{"compound": "RuSi", "space_group": "Pm-3m", "system": "K on Si's site", "method": "RPBE on r2SCAN geometries", "remark": "not checked against measurements; may not be converged with the cell's size", "solution energy of K relative to bulk K and bulk Si [eV]": 5.05}
{"compound": "4H-carborundum", "system": "chlorine-nitrogen pair (Cl_{C}–N_{C}), 4H polytype, charge +1, spin 1/2, on the hexagonal site of C and the hexagonal site of C, about C1 symmetry, nucleus: C with 4 Si at 1.87 to 1.90 Å, 4.41 Å from the atom with the most spin", "method": "HSE", "carbon-13 contact hyperfine coupling [MHz]": 23.5, "b(¹³C) (where A∥ = a + 2b) [MHz]": 1.42, "Voronoi atomic spin population ρ [electrons]": 0.015, "atomic s spin population ρ_s (PAW sphere) [electrons]": 0.003, "local p-channel spin population (PAW-sphere projection) [electrons]": 0.007}
{"compound": "the reaction Ti(CH3NCH2)(N(CH3)2)3* → Ti(N(CH3)2)3* + CH3NCH2* on Si/Ti-terminated Ti5Si3(0001)", "method": "harmonic transition-state theory on r2SCAN+rVV10//rev-vdW-DF2", "remark": "the same calculation in rev-vdW-DF2 missed its lab check on barriers; run without spin, with rev-vdW-DF2's change with spin added; the program warned about an electronic state; no saddle, as the path falls straight to the products", "log10 of the forward rate constant in s⁻¹ at 200 °C": 11.8, "log10 of the forward rate constant in s⁻¹ at 300 °C": 11.9, "log10 of the forward rate constant in s⁻¹ at 400 °C": 12.0, "300 °C reverse rate constant per site at unit coverages, log10(k/s⁻¹)": -0.9}
{"compound": "amorphous form of In2O3", "system": "O atom (neighbours In at 2.09 Å (which has 6 O), In at 2.12 Å (6 O), In at 2.16 Å (6 O), In at 2.26 Å (6 O)), pristine structure from quench run 6, 1 eV line broadening, absolute energy scale set by the measured peak of ZnO", "method": "r2SCAN with a full core hole", "remark": "such values missed their lab check; a learned potential made the glass", "O K-edge absorption onset at a cross section of 0.25 Mb [eV]": 531.91, "centroid energy of the O K-edge absorption spectrum between 528 and 548 eV [eV]": 538.42, "position of the 1st of 2 absorption peaks at the O K edge [eV]": 533.3, "energy position of oxygen K-edge XANES peak 2 of 2 [eV]": 540.2}
{"compound": "bare monoclinic-phase HfO2 (-111) substrate", "system": "O atom (in C12H10Co2O6; bonded to C, and to Hf of the surface; O-C 1.17 Å, O-surface Hf 2.55 Å; one of 2 alike) of reacted dicobalt hexacarbonyl tert-butylacetylene (rearranged), adsorbed at an areal density of 0.76/nm²", "method": "r2SCAN ΔSCF on r2SCAN+rVV10 geometries", "remark": "its lab check passed, but had no case like this; other products may be lower; less sure, as electrons probably drifted into a level that the hole pulls down", "O 1s core-level binding energy (CLBE, from the surface's pre-adsorption vacuum level, aligned to one measured peak) [eV]": 538.91, "O 1s binding energy shift relative to the substrate peak [eV]": 3.43, "O 1s core-level shift from the substrate line (final-state part only) [eV]": 0.45}
{"compound": "2H-moly disulfide", "system": "chlorine-oxygen pair (Cl_{S}–O_{S}), 2H polytype, lattice parameters from experiment, C3v defect in the +1 charge state", "method": "GGA-PBEsol", "average distance between the defect O atom and 3 neighboring Mo atoms [Å]": 2.048}
{"compound": "hydroxyl-covered wurtzite-type ZnO(0001) bearing 5.6 bridge-bonded OH groups per square nanometer", "system": "O atom (in C10H14InO4; bonded to C and In; one of 4 alike) of the adsorbed product of the step O-H* + In(acac)3 → O-In(acac)2* + Hacac, adsorbed at an areal density of 0.92/nm²", "method": "r2SCAN ΔSCF on r2SCAN+rVV10 geometries", "remark": "not checked against measurements; the slab has an unscreened polarization field; the product may have lower forms", "core-level O 1s binding-energy shift (relative to O bonded to C and In in gaseous In(acac)3) [eV]": -1.54, "initial-state part of the O 1s shift (relative to O bonded to C and In in gaseous In(acac)3) [eV]": -0.66, "final-state (screening) part of the O 1s shift (relative to O bonded to C and In in gaseous In(acac)3) [eV]": -0.88}
{"compound": "dimerized Ge(100) (2×1) fully covered by OH/H pairs, one per dimer, with the OH groups in line along one side of the row", "system": "Mg atom (in C5H5Mg; bonded to 5 C, and to 2 O of the surface) of the adsorbed product of the step O-H* + MgCp2 → O-Mg(C5H5)* + CpH, adsorbed at an areal density of 0.78/nm²", "method": "HSE06 ΔSCF on r2SCAN+rVV10 geometries", "remark": "not checked against measurements; the product may have lower forms", "core-level Mg 2p3/2 binding-energy shift relative to Mg bonded to 10 C in gaseous MgCp2 [eV]": -1.51}
{"compound": "bare TiN(100)", "system": "O atom (in C11H10Co2O5; bonded to C, and to Ti of the surface; O-C 1.19 Å, O-surface Ti 2.28 Å; one of 3 alike) of the adsorbed product of the step CCTBA → CO* + C11H10Co2O5* (CCTBA dissociates at its Co-C bond), coverage 0.86 per nm²", "method": "PBEsol ΔSCF on r2SCAN+rVV10 geometries", "remark": "not checked against measurements; the product may have lower forms", "ΔE_B(O 1s) + Φ(adsorbate-free surface), relative to gaseous Co2(CO)6(HC≡CtBu), O bonded to C [eV]": -3.69}
{"compound": "an O vacancy in amorphous In-Ga-Zn oxide (In:Ga:Zn = 1:1:2)", "system": "162-atom sample no. 2", "method": "HISS + transition-state theory with r2SCAN prefactors", "remark": "a learned potential made the glass; not checked against measurements", "log10 of the defect diffusion coefficient in cm²/s for charge state +2 at 100 °C": -19.9, "log10 of the defect diffusion coefficient in cm²/s for charge state +2 at 200 °C": -16.0}
{"compound": "amorphous InGaZnO4 (cooled at 3 K/ps)", "system": "In atom (with a share of the trapped electrons; neighbours O at 2.19, 2.19, 2.37 and 2.38 Å; nearest metal Ga at 2.64 Å; 4.89 Å from the defect) at an O vacancy holding one H (charge -1; as H on metal; the missing O was bonded to 1 In, 1 Ga and 1 Zn; nearest metals Zn at 1.7 Å, In at 2.0 Å, Ga at 2.6 Å, Ga at 3.4 Å and Ga at 3.6 Å)", "method": "HSE06 on r2SCAN geometries", "remark": "such values missed their lab check, which had only other elements; a learned potential made the glass; metals trap two of the electrons, and in HSE06 such forms are almost never as stable as charge +1; the sign means little, as η is near 1", "¹¹⁵In C_Q [MHz]": -440, "η (EFG)": 0.95}
{"compound": "a free-standing (001) film of 6 cation layers cut from θ (C2/m) Al2O3", "system": "indexed on a 11.8 × 2.9 × 5.6 Å cell, in-plane lattice relaxed, with areas as cut, bare", "method": "one-shot HSE06 on r2SCAN+rVV10 orbitals and geometries", "remark": "not checked against measurements; the k-mesh can miss a band edge", "depth of the bulk conduction band minimum below the mean vacuum level of the two faces [eV]": 4.47}
{"compound": "the reaction Ru(C2H5)Cp(CO)2* → RuCp(CO)2* + C2H5* on Ru(0001) precovered with 7.5 CO per nm²", "system": "1.59 nm² cell", "method": "harmonic transition-state theory on RPBE//rev-vdW-DF2", "remark": "may be too fast, as any rise to the separated fragments isn't counted", "log₁₀ of the reaction probability per gas-surface collision at 300 °C, without blocking by the layer": -27.8}
{"compound": "OH⁻-induced Si–Si cleavage of Si(SiH3)2(OH)-SiH3 in water (cluster model for Si)", "system": "associative attack at 1 molar etchant, with 4 more water molecules included explicitly", "method": "r2SCAN-D4/SMD//B3LYP-D4", "remark": "this method missed its lab check", "relative free energy of the product complex (PC) at 25 °C, with the sum of the isolated reactants set to zero [kJ/mol]": -97.1}
{"compound": "reaction HI* → H* + I* on Al/Cu-terminated θ-CuAl2(101)", "method": "r2SCAN+rVV10//rev-vdW-DF2", "remark": "the same calculation in rev-vdW-DF2 missed its lab check; the saddle is mainly another motion than the bond's breaking", "activation energy (E_a) relative to the adsorbed reactant state [eV]": 0.04, "TS energy vs. gas-phase reactant [eV]": -0.25}
{"compound": "amorphous In-Ga-Zn oxide (In:Ga:Zn = 1:3:6)", "system": "O vacancy holding one H (charge 0; as H on metal; the missing O was bonded to 1 Ga and 3 Zn; nearest metals Zn at 1.6 Å, Ga at 1.8 Å, Zn at 2.2 Å, Zn at 2.7 Å and Zn at 3.5 Å)", "method": "r²SCAN", "remark": "not checked against measurements; a learned potential made the glass; this form is never the stable one in HSE06", "RMS field spread σ_B of the whole In, Ga and H EPR hyperfine pattern about its center of gravity [mT]": 62.5, "RMS field spread σ_B of the whole In, Ga and H EPR hyperfine pattern about its center of gravity (largest single-nucleus contribution excluded) [mT]": 22.3, "fractional spin participation ratio in a supercell of approximately 150 atoms": 0.047}